According to r2SCAN ΔSCF on r2SCAN+rVV10 geometries, a Si atom (bonded to 3 C and Cl) of intact adsorbed SiMe3Cl on bare a-Al2O3 surface (at a coverage of 0.90/nm²) (remark: not checked against measurements; one small patch, and a learned potential made the glass; at best metastable, as a reacted form is lower) has a core-level Si 2p3/2 binding-energy shift (relative to Si bonded to 3 C and Cl in gaseous SiMe3Cl) of 0.56 eV, an initial-state part of the Si 2p3/2 shift (relative to Si bonded to 3 C and Cl in gaseous SiMe3Cl) of 1.35 eV and a final-state (screening) part of the Si 2p3/2 shift (relative to Si bonded to 3 C and Cl in gaseous SiMe3Cl) of -0.79 eV. According to LAK on r2SCAN geometries, an O atom (bonded to 1 Ga and 2 Zn; to 1 In, 1 Ga and 2 Zn without the defect; 1.90 Å from the defect) at an O vacancy with one H 3.9 Å away (charge -1; as H on metal; the missing O was bonded to 2 Ga and 1 Zn; the metals nearest to the vacant site are Zn at 1.2 Å, Ga at 1.8 Å, Ga at 2.2 Å, Zn at 3.1 Å and Zn at 3.6 Å) in non-crystalline In–Ga–Zn oxide with [In]:[Ga]:[Zn] = 1:3:2 (remark: such values missed their lab check; a learned potential made the glass; metals trap two of the electrons, and in HSE06 such forms are almost never as stable as charge +1; includes a lasting rearrangement of the glass) has a quadrupole coupling C_Q of ¹⁷O of 4.25 MHz. According to harmonic transition-state theory on RPBE//rev-vdW-DF2, SiCl3N(CH3)2* → N(CH3)2* + SiCl3* on Co/Si-terminated CoSi2(110) (remark: DFT didn't follow the whole path; the reactant is unbound in this method, so this means little) has a log10 of the forward rate constant in s⁻¹ (200 °C) of 2.0, a log10 of the forward rate constant in s⁻¹ (300 °C) of 3.7 and a log10 of the forward rate constant in s⁻¹ (400 °C) of 4.9. At the r2SCAN+rVV10 level, ZnO (wurtzite), Na content 8.33% and Ga content 8.33% of cation sites (σ = 0, Zn40Na4Ga4O48 SQS (one configuration), homogeneous P reversal, wurtzite → h-BN-like → inverted wurtzite) shows a mean travel of the anions relative to the cations of 1.236 Å and an effective charge of an anion over its travel of -2.01 e. According to DFT-HSE06, the yttrium–lutetium complex (Y(Hf)–Lu(Hf)) in monoclinic hafnium dioxide (charge -1, spin 1/2, about C1 symmetry, nucleus: Hf with 7 O at 2.05 to 2.21 Å, 2.1 Å from the atom with the most spin) (remark: this charge is never the stable one; the isotropic part lacks core polarization) has a principal ¹⁷⁷Hf hyperfine value (smallest in size) of -19.8 MHz, a principal ¹⁷⁷Hf hyperfine value (middle in size) of -21.0 MHz and a principal ¹⁷⁷Hf hyperfine value (largest in size) of -22.9 MHz. According to optB88-vdW//rev-vdW-DF2, the reaction Ni(CH2CHCH2)2* + H* → Ni(CH2CHCH2)* + CH3CHCH2* on Ni-terminated δ-Ni2Si(100) (axes b < a < c) precovered with 7.6 H per nm² (supercell area of 1.05 nm²) (remark: the same calculation in rev-vdW-DF2 missed its lab check on clean surfaces' barriers; the layer rearranges into a higher form than its reference, and a lower one may exist; it binds differently on the clean surface) has an energy of the transition state less that on the clean surface, both relative to the gas of 0.58 eV. At the DFT-r2SCAN level, a substitutional boron impurity at the beryllium site (B(Be)) in wurtzite beryllia (P6_3mc, #186) (q = -1, point group Cs) shows a mean distance from B to 3 O neighbours (for the defect's B) of 1.541 Å and a net spin moment of 0 μB. According to HSE06 (relaxed in HSE06), H_i in a-In-Ti-O (In:Ti = 5:1) (N = 155 atoms, sample 5) (remark: a learned potential made the glass; the activation energy is too high, to judge by measurements on In-Ga-Zn oxides) has a long-range migration barrier from the deepest site (charge +1) of 1.29 eV. At the optB88-vdW//rev-vdW-DF2 level, the elementary step HCHO(ad) → CH2(ad) + O(ad) on acac-modified Mo(110) (ligand density 2.3 nm⁻²) (1.75 nm² cell, acac: acetylacetonate) (remark: the same calculation in rev-vdW-DF2 missed its lab check on clean surfaces' barriers; the layer has a lower arrangement that the search missed) shows an activation barrier from the adsorbed reactant of 0.50 eV. At the level of a mean-field microkinetic model on rev-vdW-DF2 (worse than guessing on published processes), Ni(CH2CHCH2)2/SiH2I2 thermal ALD of NiSi2 (Ni(CH2CHCH2)2 dosed first) on Si-terminated NiSi2(111) (doses: 10 Pa for 2 s then 100 Pa for 10 s, with 5 s purges) (remark: this model missed its lab check; growth from the precursor alone may be false; the model has no sink for the precursor's carbon, so any that stays limits growth; saturation is unsure, as dense layers rebuild the surface; no growth of NiSi2; that may be false, as this functional puts deposition too far uphill; not yet steady) shows a net Ni growth per cycle (100 °C) of 0.010 atoms/nm² and a net Si growth per cycle (100 °C) of 0.00 atoms/nm². According to DFT-r2SCAN, grain-boundary diffusion of Sn along the (11-21)[1-100] symmetric tilt boundary of hcp Ru (remark: this method missed its lab check) has an activation energy including any defect formation (along [1-100]) of 3.18 eV, an activation energy including any defect formation (along [11-2-6]) of 3.18 eV, an activation energy in the easiest direction minus the bulk's of -1.60 eV and an activation energy in the easiest direction minus the bulk's, plus the segregation energy of -2.13 eV. At the DFT-HSE06 level, Pt on Si's site next to Te on Si's site in diamond cubic Si (Fd-3m) (in its lowest form at each charge) (remark: the spin is unsure) shows a transition level above valence band (+1/0) of 0.63 eV, a pressure coefficient of the transition level's height above the valence band (+1/0) of -2 meV/GPa and a pressure coefficient of the transition level's depth below the conduction band (+1/0) of -15 meV/GPa. According to rev-vdW-DF2, an ordered monolayer of the phosphonic acid C10H6F17O3P (R-PO(OH)2 → RPO3* + H2, R = 1H,1H,2H,2H-perfluorodecyl) on (111) face of bare gold (coverage 2.29 molecules nm⁻², 1 per surface cell) (remark: this kind of calculation missed its lab check; without the herringbone reconstruction) has a monolayer thickness (from the uncoated surface's top atom to the molecules', not counting H) of 11.8 Å. At the DD-r2SCAN level, a substitutional nitrogen impurity at the oxygen site (N(O)) in tetragonal hafnium orthosilicate (I4_1/amd, #141) (total spin moment of 1 μB in the +4 charge state and 2 μB in the +3 charge state) (remark: it has rearranged away from the named sites; the same atoms are lower as another defect; one charge is never the lowest (negative U); the spin is unsure; one vibration describes it poorly; from an extrapolated curve; such barriers missed their lab check, and real ones can be far lower) shows a classical capture barrier from the configuration-coordinate curves (hole capture at charge +3) of 0.50 eV. According to DFT-r2SCAN, an O atom (bonded to 2 In and 1 Ga; 3.53 Å from the defect) at interstitial H (charge -1; as a hydroxyl; nearest metals In at 2.5 Å, In at 2.5 Å, In at 2.6 Å, In at 2.8 Å and Ga at 3.0 Å) in a-InGaO (In:Ga = 1:1) (remark: not checked against measurements; a learned potential made the glass; metals trap two of the electrons, and in HSE06 such forms are almost never as stable as charge +1; includes a lasting rearrangement of the glass; without the cell's charged background, about 0.2 eV higher per unit of positive charge; with the core hole its sign may differ) has an initial-state O 1s binding-energy shift (relative to its element's mean in the defect-free film) of 0.22 eV and an initial-state O 1s binding-energy shift (relative to the same atom without the defect) of 0.01 eV. According to DFT-HSE06, the As_Ga substitutional defect near the HfO2/GaAs(110) interface (d = 4.9 Å from interface 2 into GaAs, bottom (110) face of GaAs facing HfO2, 4-fold As coordination) (remark: one site in one model; a metastable level; this method missed its lab check) has a transition level above valence band of GaAs (-1/-2) of 0.92 eV, a transition level below conduction band of GaAs (-1/-2) of 0.33 eV, a transition level above valence band of amorphous HfO2 (-1/-2) of 4.08 eV and a transition level below conduction band of amorphous HfO2 (-1/-2) of 1.47 eV. According to rev-vdW-DF2, the reaction Ni(CH2CHCH2)(Cp)* → Ni(Cp)* + CH2CHCH2* on Ni/Si-terminated NiSi(010) (axes b < a < c) has a Ni-C distance in the transition state (breaking bond) of 2.14 Å, a magnitude of the transition state's imaginary frequency (rigid slab) of 59 cm-1, a net Bader charge on the adsorbate in the transition state of -1.34 e and a zero-point correction to the forward barrier of -0.01 eV. At the DFT-HSE06 level, a substitutional calcium impurity at the indium site (Ca(In)) in cubic indium sesquioxide (6-fold O-coordinated In site, mean distance 2.18 Å, total magnetic moment 2 μB for q = +1 and 1 μB for q = 0) (remark: the same atoms are lower as another defect; the host itself traps this carrier about as well) shows a transition level above valence band (+1/0) of 0.35 eV and a transition level below conduction band (+1/0) of 2.26 eV. According to rev-vdW-DF2, Al(iPr-amd) adsorbed on Al-terminated NiAl(100) (iPr-amd: N,N'-diisopropylacetamidinate) has a shortest bond from adsorbate Al to surface Al of 2.50 Å, a shortest bond from adsorbate C to surface Al of 2.13 Å, a shortest bond from adsorbate N to surface Al of 2.01 Å, a longest C-C bond length within the adsorbate of 1.54 Å, a Al-N bond length within the adsorbate of 2.00 Å and a longest C-N bond length within the adsorbate of 1.53 Å. According to B3LYP-D4/C-PCM, wet-chemical scission of the organosilicate low-k model compound Si(CH3)(OH)2–OSi(OH)3 at its Si–O bond by two molecules of HF in aqueous medium (3 additional explicit water molecules, 1 M preassociated etchant, associative pathway) (remark: this method missed its lab check) has a Gibbs energy rise at 25 °C (between the two points that set ωB97M-V's barrier) of 60.7 kJ/mol. According to harmonic transition-state theory on RPBE//rev-vdW-DF2, the step HF* → F* + H* on the Al-terminated RuAl(100) surface with a F precoverage of 14.9 nm⁻² (supercell area of 1.07 nm²) (remark: the surface itself rearranges; the layer rearranges into a higher form than its reference, and a lower one may exist) has a log10 of the forward rate constant in s⁻¹ (200 °C) of -1.0, a log10 of the forward rate constant in s⁻¹ (300 °C) of 1.2, a log10 of the forward rate constant in s⁻¹ (400 °C) of 2.7, a log10 of the backward rate constant in s⁻¹ (300 °C, per site at unit coverages) of -0.3 and a log10 of the reaction probability per collision from the gas (300 °C, if the layer doesn't block it) of -12.0. According to DD-PBE0 + transition-state theory with r2SCAN prefactors, oxygen vacancy in amorphous mixed In–Zn oxide, metal ratio In:Zn = 1:2 (N = 156 atoms, sample 5) (remark: a learned potential made the glass; not checked against measurements; corrected for the glass's own relaxation) has a log10 of the defect's diffusivity in cm²/s (charge +2, at 100 °C) of -19.9, a log10 of the defect's diffusivity in cm²/s (charge +2, at 200 °C) of -15.6, a log10 of the defect's diffusivity in cm²/s (charge +2, at 300 °C) of -12.9 and a log10 of the defect's diffusivity in cm²/s (charge +2, at 400 °C) of -11.0. At the DFT-r2SCAN level, the Ru atom occupying one Al site at a Σ11 (113)/[1-10] symmetric tilt grain boundary in Cu3Au-type Al3Sc (Al substitutional site, 2.5 Å off the boundary plane, 1 solute/1.11 nm²) (remark: not checked against measurements) shows a segregation energy from a substitutional site in bulk Al3Sc (negative if bound) of 0.33 eV. According to rev-vdW-DF2, the reaction Ir(cyclo[C(CH2CH2)CHCHCHCH])(chd)* → Ir(chd)* + cyclo[C(CH2CH2)CHCHCHCH]* on Ir(100) (chd: 1,3-cyclohexadiene) has a Ir-C distance in the transition state (breaking bond) of 2.28 Å, a magnitude of the transition state's imaginary frequency (rigid slab) of 172 cm-1, a net Bader charge on the adsorbate in the transition state of -0.29 e and a zero-point correction to the forward barrier of -0.11 eV.